Compound  Symmetry  Method  Cell volume per atom [Å3/atom]
Pd3La7  P63mc  r2SCAN meta-GGA  30.8